Calculated properties

Compound & Symmetry & Case & Theory & Remark & Magnetization M [Bohr magnetons per atom] \\
\hline
Co3Al & P-6m2 & - & r2SCAN & - & 1.20 \\
CsRb3Gd4Se8 & R-3m & - & r2SCAN & - & 1.75 \\
RuRhCoNi2 & #8 & - & r²SCAN+rVV10 & - & 1.06 \\
FeAuZn & P4/nmm & - & r2SCAN & - & 0.88 \\
HfVS2Se2 & Pm & - & HISS & - & 0.20 \\
FeCoSi & #189 & (10-10) surface, 15.2 Å thick layer & PBEsol & - & 0.94 \\
KFe2Se3 & Cmcm & - & r2SCAN & - & 0.83 \\
KRuO3 & #14 & (010) surface, 8.2 Å thick layer & HSE06 & doubtful: two programs disagree under PBEsol & 0.20 \\